Relaxed structures from a DFT study of octafluorocyclobutane adsorbed on fluorinated bixbyite In2O3(111), with 3.4 bridging F per nm²

They can include metastable forms and reference structures, such as a clean host or a free molecule. Learned potentials proposed many of the starting structures, and made any amorphous part.

A slab (C4F20In48O66), relaxed in r2SCAN+rVV10 with the first 43 atoms held:
138
Lattice="14.3236 0 0 -7.1618 12.4046 0 0 0 30" pbc="T T F"
F 4.151 0.143 5.001
F 12.12 3.526 5
F 5.206 8.733 5
F -0.077 6.39 5.285
F 1.662 9.144 5.285
F -1.592 9.274 5.285
O 3.451 6.006 5.653
O -3.689 6.41 5.653
O 0.231 12.391 5.653
O 8.844 3.03 5.839
O 5.36 3.228 5.839
O 7.274 6.145 5.839
O 10.521 0.148 5.889
O 2.026 3.216 5.889
O 8.93 9.039 5.889
In -1.907 5.341 6.19
In 3.485 8.084 6.189
In -1.586 11.382 6.19
In 3.672 1.929 6.34
In 7.034 1.99 6.258
In 10.812 2.217 6.339
In 9.079 5.097 6.258
In 5.365 5.315 6.258
In 6.994 8.256 6.339
In -0.003 8.269 6.433
In 1.715 5.209 6.535
In -3.512 8.311 6.535
In 1.789 11.287 6.535
In 0.351 2.24 6.654
In -5.401 10.977 6.654
In 5.042 11.591 6.654
O 1.878 0.639 6.799
O 12.827 1.309 6.797
O 6.772 10.455 6.797
O -0.246 4.362 7.107
O 3.502 10.012 7.106
O -3.265 10.432 7.107
O 5.278 0.785 7.202
O 11.001 4.179 7.202
O 5.2 7.438 7.201
O -1.668 7.31 7.318
O 1.661 7.307 7.317
O -0.001 10.191 7.318
O 7.314 2.245 8.33
O 5.449 4.945 8.328
O 8.718 5.209 8.329
O 10.553 1.846 8.536
O 3.481 2.34 8.533
O 7.444 8.217 8.535
O 1.933 4.873 8.708
O -3.914 8.29 8.706
O 1.97 11.644 8.707
O 0.293 2.022 8.834
O -5.562 11.137 8.832
O 5.26 11.65 8.833
In 6.878 10.183 9.15
In 2.062 0.868 9.151
In 5.422 1.286 9.208
In 12.538 1.352 9.151
In 10.496 4.053 9.209
In 5.563 7.064 9.207
In 0.002 4.138 9.316
In -3.581 10.332 9.311
In 3.572 10.336 9.312
In 7.16 4.133 9.369
In 8.759 1.205 9.466
In 3.824 4.215 9.462
In 1.782 6.919 9.473
In 8.896 6.982 9.463
In -2.066 7.397 9.47
In 0.272 10.488 9.472
O -0.301 6.248 9.788
O 1.892 9.024 9.787
O -1.604 9.53 9.79
O -1.925 3.396 9.93
O 5.178 9.039 9.929
O -3.258 12.372 9.927
O 6.879 0.045 10.128
O 10.837 5.937 10.125
O 3.762 6.42 10.125
O 5.599 3.041 10.38
O 8.888 3.33 10.383
O 6.994 6.032 10.379
O 1.666 0.965 11.291
O 12.65 0.959 11.295
O 7.16 10.478 11.292
O 9.125 0.848 11.467
O 0.253 3.933 11.533
O 3.326 4.073 11.46
O 9.019 7.481 11.465
O -3.89 10.219 11.509
O 3.622 10.659 11.516
O 1.49 6.96 11.817
O -1.88 7.628 11.834
O 0.377 10.206 11.828
In -0.362 6.038 11.973
In 2.107 9.077 11.973
In -1.768 9.691 11.975
In -1.71 3.054 12.095
In 5.356 9.397 12.097
In -3.662 12.349 12.094
In 7.161 12.402 12.155
In 7.333 0.009 12.323
In 3.504 6.043 12.32
In 10.636 6.354 12.324
In 10.839 0.18 12.444
In 1.9 2.919 12.445
In 8.733 9.304 12.436
In 8.962 2.959 12.464
In 5.239 3.162 12.46
In 7.276 6.283 12.459
O -2.046 5.047 12.731
O 3.788 8.124 12.75
O -1.776 11.626 12.748
O 7.056 2.115 12.876
O 8.958 5.056 12.885
O 5.464 5.232 12.873
O 3.669 1.838 13.008
O 10.892 2.252 13.016
O 6.913 8.305 13.003
F 0.071 1.856 13.323
F -5.562 11.411 13.321
F 5.496 11.51 13.322
F -4.157 8.181 13.634
F 1.953 11.917 13.643
F 2.241 4.736 13.666
F -0.121 6.271 14.583
F -0.283 4.085 14.822
F -2.725 6.462 15.179
C -0.588 5.259 15.361
F 11.52 4.32 15.651
C -2.095 5.441 15.769
C -0.155 5.425 16.862
F 0.707 6.415 17.088
C -1.647 5.744 17.249
F 0.292 4.286 17.393
F -1.829 7.022 17.593
F -2.172 4.937 18.169

A slab (C4F20In48O66), relaxed in r2SCAN+rVV10 with the first 43 atoms held:
138
Lattice="14.3236 0 0 -7.1618 12.4046 0 0 0 30" pbc="T T F"
F 4.151 0.143 5.001
F 12.12 3.526 5
F 5.206 8.733 5
F -0.077 6.39 5.285
F 1.662 9.144 5.285
F -1.592 9.274 5.285
O 3.451 6.006 5.653
O -3.689 6.41 5.653
O 0.231 12.391 5.653
O 8.844 3.03 5.839
O 5.36 3.228 5.839
O 7.274 6.145 5.839
O 10.521 0.148 5.889
O 2.026 3.216 5.889
O 8.93 9.039 5.889
In -1.907 5.341 6.19
In 3.485 8.084 6.189
In -1.586 11.382 6.19
In 3.672 1.929 6.34
In 7.034 1.99 6.258
In 10.812 2.217 6.339
In 9.079 5.097 6.258
In 5.365 5.315 6.258
In 6.994 8.256 6.339
In -0.003 8.269 6.433
In 1.715 5.209 6.535
In -3.512 8.311 6.535
In 1.789 11.287 6.535
In 0.351 2.24 6.654
In -5.401 10.977 6.654
In 5.042 11.591 6.654
O 1.878 0.639 6.799
O 12.827 1.309 6.797
O 6.772 10.455 6.797
O -0.246 4.362 7.107
O 3.502 10.012 7.106
O -3.265 10.432 7.107
O 5.278 0.785 7.202
O 11.001 4.179 7.202
O 5.2 7.438 7.201
O -1.668 7.31 7.318
O 1.661 7.307 7.317
O -0.001 10.191 7.318
O 7.312 2.247 8.328
O 5.449 4.945 8.328
O 8.717 5.21 8.328
O 10.555 1.846 8.535
O 3.48 2.339 8.535
O 7.444 8.219 8.535
O 1.933 4.872 8.707
O -3.912 8.291 8.708
O 1.972 11.646 8.707
O 0.293 2.022 8.835
O -5.561 11.137 8.835
O 5.26 11.651 8.835
In 2.06 0.868 9.153
In 5.421 1.286 9.208
In 12.539 1.353 9.154
In 10.495 4.052 9.208
In 5.564 7.065 9.207
In 6.879 10.185 9.152
In 0 4.141 9.314
In -3.581 10.332 9.314
In 3.573 10.338 9.314
In 7.159 4.134 9.367
In 8.758 1.206 9.462
In 3.824 4.215 9.461
In 1.782 6.92 9.471
In 8.897 6.983 9.461
In -2.063 7.399 9.473
In 0.275 10.492 9.472
O -0.299 6.249 9.787
O 1.894 9.026 9.787
O -1.603 9.54 9.786
O -1.926 3.398 9.932
O 5.18 9.041 9.929
O -3.262 12.372 9.93
O 6.881 0.05 10.126
O 10.837 5.933 10.124
O 3.762 6.419 10.12
O 5.598 3.041 10.38
O 8.885 3.329 10.379
O 6.993 6.033 10.379
O 1.665 0.967 11.298
O 12.655 0.963 11.299
O 7.162 10.48 11.297
O 9.129 0.848 11.461
O 0.254 3.936 11.523
O 3.33 4.074 11.463
O 9.022 7.484 11.46
O -3.885 10.216 11.524
O 3.625 10.66 11.525
O 1.493 6.965 11.808
O -1.882 7.633 11.807
O 0.385 10.216 11.829
In -0.355 6.045 11.977
In 2.111 9.075 11.974
In -1.755 9.698 11.972
In -1.706 3.069 12.099
In 5.362 9.397 12.096
In -3.66 12.354 12.096
In -0.001 0.001 12.164
In 7.338 0.015 12.322
In 3.507 6.043 12.312
In 10.641 6.348 12.315
In 10.846 0.19 12.441
In 1.897 2.925 12.444
In 8.739 9.298 12.442
In 8.961 2.959 12.458
In 5.241 3.162 12.46
In 7.279 6.284 12.458
O 3.8 8.117 12.739
O -1.773 11.639 12.74
O -2.022 5.065 12.757
O 7.057 2.118 12.879
O 8.96 5.054 12.874
O 5.466 5.232 12.876
O 3.666 1.844 13.013
O 10.895 2.265 13.007
O 6.919 8.306 13.01
F 0.062 1.885 13.33
F -5.564 11.41 13.33
F 5.5 11.52 13.331
F 2.188 4.754 13.646
F -4.172 8.117 13.656
F 1.968 11.972 13.662
F -1.577 8.985 14.566
F 1.648 9.273 14.638
F 0.22 7.038 14.655
F -0.168 11.058 15.485
C 0.126 7.781 15.77
C -1.072 8.794 15.807
C 1.126 8.989 15.852
C -0.075 9.943 16.199
F -2.048 8.53 16.657
F 0.172 7.001 16.847
F 2.092 8.897 16.75
F -0.125 10.214 17.507

A slab (C4F20In48O66), relaxed in r2SCAN+rVV10 with the first 43 atoms held:
138
Lattice="14.3236 0 0 -7.1618 12.4046 0 0 0 30" pbc="T T F"
F 4.151 0.143 5.001
F 12.12 3.526 5
F 5.206 8.733 5
F -0.077 6.39 5.285
F 1.662 9.144 5.285
F -1.592 9.274 5.285
O 3.451 6.006 5.653
O -3.689 6.41 5.653
O 0.231 12.391 5.653
O 8.844 3.03 5.839
O 5.36 3.228 5.839
O 7.274 6.145 5.839
O 10.521 0.148 5.889
O 2.026 3.216 5.889
O 8.93 9.039 5.889
In -1.907 5.341 6.19
In 3.485 8.084 6.189
In -1.586 11.382 6.19
In 3.672 1.929 6.34
In 7.034 1.99 6.258
In 10.812 2.217 6.339
In 9.079 5.097 6.258
In 5.365 5.315 6.258
In 6.994 8.256 6.339
In -0.003 8.269 6.433
In 1.715 5.209 6.535
In -3.512 8.311 6.535
In 1.789 11.287 6.535
In 0.351 2.24 6.654
In -5.401 10.977 6.654
In 5.042 11.591 6.654
O 1.878 0.639 6.799
O 12.827 1.309 6.797
O 6.772 10.455 6.797
O -0.246 4.362 7.107
O 3.502 10.012 7.106
O -3.265 10.432 7.107
O 5.278 0.785 7.202
O 11.001 4.179 7.202
O 5.2 7.438 7.201
O -1.668 7.31 7.318
O 1.661 7.307 7.317
O -0.001 10.191 7.318
O 7.311 2.244 8.33
O 5.449 4.944 8.328
O 8.717 5.209 8.328
O 10.553 1.845 8.535
O 3.48 2.339 8.536
O 7.445 8.218 8.535
O 1.933 4.872 8.708
O -3.913 8.291 8.707
O 1.97 11.645 8.707
O 0.293 2.022 8.835
O -5.561 11.136 8.833
O 5.261 11.65 8.834
In 2.06 0.867 9.152
In 5.42 1.285 9.209
In 12.538 1.352 9.153
In 10.494 4.051 9.208
In 5.565 7.065 9.206
In 6.88 10.184 9.152
In -0.001 4.14 9.313
In -3.581 10.332 9.312
In 3.573 10.338 9.311
In 7.159 4.133 9.368
In 8.757 1.204 9.465
In 3.824 4.215 9.464
In 1.783 6.919 9.473
In 8.897 6.982 9.463
In -2.064 7.397 9.471
In 0.273 10.488 9.471
O -0.301 6.248 9.785
O 1.894 9.026 9.785
O -1.605 9.535 9.789
O -1.927 3.395 9.93
O 5.18 9.04 9.928
O -3.261 12.371 9.931
O 6.877 0.044 10.128
O 10.836 5.935 10.122
O 3.766 6.419 10.12
O 5.597 3.041 10.38
O 8.886 3.328 10.38
O 6.993 6.031 10.38
O 1.662 0.963 11.295
O 12.651 0.96 11.299
O 7.163 10.479 11.296
O 9.123 0.847 11.466
O 0.251 3.932 11.523
O 3.327 4.077 11.466
O 9.021 7.48 11.464
O -3.889 10.215 11.518
O 3.626 10.662 11.515
O 1.498 6.96 11.799
O -1.876 7.627 11.822
O 0.379 10.205 11.829
In -0.357 6.036 11.975
In 2.11 9.078 11.971
In -1.764 9.688 11.975
In -1.713 3.06 12.098
In 5.363 9.401 12.095
In -3.661 12.347 12.098
In 14.319 -0.001 12.163
In 7.333 0.008 12.323
In 3.506 6.051 12.313
In 10.639 6.344 12.318
In 10.838 0.182 12.444
In 1.894 2.913 12.434
In 8.74 9.297 12.443
In 8.957 2.956 12.461
In 5.237 3.163 12.46
In 7.276 6.283 12.46
O -2.038 5.051 12.737
O 3.796 8.128 12.741
O -1.775 11.623 12.75
O 7.051 2.113 12.876
O 8.954 5.052 12.877
O 5.46 5.235 12.878
O 3.666 1.839 13.006
O 10.888 2.254 13.012
O 6.918 8.306 13.009
F 0.061 1.881 13.33
F -5.563 11.41 13.326
F 5.497 11.512 13.326
F 2.182 4.738 13.646
F -4.142 8.138 13.641
F 1.953 11.918 13.643
F -0.011 6.688 14.452
F -0.011 4.63 15.24
F 2.531 6.899 15.237
C 0.295 5.884 15.516
C 1.736 6.205 16.055
F 2.357 5.122 16.519
F -1.301 7.36 16.669
C -0.321 6.475 16.832
F 1.16 8.373 16.948
C 1.087 7.061 17.206
F -0.701 5.505 17.671
F 1.518 6.805 18.437

The free adsorbate (C4F8), relaxed in r2SCAN+rVV10:
12
C4F8
F -1.779 0.971 0.818
C -0.476 0.829 0.569
F 0.209 1.842 1.107
C -0.131 0.573 -0.945
F -1.209 0.468 -1.727
F 0.733 1.447 -1.466
C 0.505 -0.815 -0.564
F 1.826 -0.867 -0.759
F -0.086 -1.865 -1.137
C 0.102 -0.587 0.94
F -0.826 -1.442 1.378
F 1.133 -0.554 1.786
